Computed values

At the transition-state theory on r2SCAN+rVV10 level, the reaction GaCH3(g) + H* → GaH(CH3)* (insertion in a surface bond) at a surface Si atom on H/Si(001)-(2×1) surface (2.36 nm² surface cell) (remark: not checked against measurements) shows a log_10 r for barrier crossing from the gas phase (r in s⁻¹ per unoccupied site, p = 1 Torr, T = 400 °C) of 1.2, a log_10 r for barrier crossing from the gas phase (r in s⁻¹ per unoccupied site, p = 1 Torr, T = 600 °C) of 1.5, a log_10 r for barrier crossing from the gas phase (r in s⁻¹ per unoccupied site, p = 1 Torr, T = 800 °C) of 1.7, a log_10 r for barrier crossing from the gas phase (r in s⁻¹ per unoccupied site, p = 1 Torr, T = 1000 °C) of 1.9, a log10 of the first-order rate constant in s⁻¹ for barrier crossing from the adsorbed state at 400 °C of 6.3 and a log10 of the first-order rate constant in s⁻¹ for barrier crossing from the adsorbed state at 600 °C of 7.5.
At the transition-state theory on rev-vdW-DF2//r2SCAN+rVV10 level, the reaction O-Hf(C5H5)(NMe2)2* + NH3 → O-Hf(NH2)(NMe2)2* + CpH (co-reactant's ligand exchange; following O-H* + HfCp(NMe2)3 → O-Hf(C5H5)(NMe2)2* + HNMe2; the grafted Hf is bonded to one O of the surface) on OH-terminated α-cristobalite SiO<sub>2</sub>(101), 4.9 single SiOH/nm² (surface cell area 1.63 nm²) (remark: r2SCAN+rVV10 missed its lab check on barriers; a barrierless path may exist; a higher saddle may lie on the way; the products lie above the transition state) shows a lg(r/s⁻¹) per free surface site, gas → TS, 1 Torr, 100 °C of -6.6, a lg(r/s⁻¹) per free surface site, gas → TS, 1 Torr, 200 °C of -4.6, a lg(r/s⁻¹) per free surface site, gas → TS, 1 Torr, 300 °C of -3.3, a lg(r/s⁻¹) per free surface site, gas → TS, 1 Torr, 400 °C of -2.3, a log₁₀ of the first-order rate constant for reaction from the adsorbed state, in s⁻¹, at 100 °C of -4.6 and a log₁₀ of the first-order rate constant for reaction from the adsorbed state, in s⁻¹, at 200 °C of -0.9.
At the transition-state theory on r2SCAN+rVV10 level, the etch step (*Ge)(*GeF)(*Si)SiF + HF(g) → (*Ge)(*Si)SiF2 + *GeHF (HF breaking the Si-Ge dimer bond) on Si0.5Ge0.5(100)-(2×1), with one F on each dimer atom (at a site where one Si atom starts bonded to F at 1.59, Si at 2.36, Ge at 2.39, Ge at 2.47 Å, 1.22 nm² cell) (remark: this method missed its lab check on barriers; one random arrangement of the alloy) shows a log10 of the pseudo-first-order rate constant in s⁻¹ per free site, from the gas at 1 Torr and 25 °C of -10.8, a log10 of the pseudo-first-order rate constant in s⁻¹ per free site, from the gas at 1 Torr and 250 °C of -4.9, a log10 of the pseudo-first-order rate constant in s⁻¹ per free site, from the gas at 1 Torr and 600 °C of -1.6, a log10 of the first-order rate constant in s⁻¹ for reaction of the adsorbed reactant at 25 °C of -8.6, a log10 of the first-order rate constant in s⁻¹ for reaction of the adsorbed reactant at 250 °C of 0.6 and a log10 of the first-order rate constant in s⁻¹ for reaction of the adsorbed reactant at 600 °C of 5.5.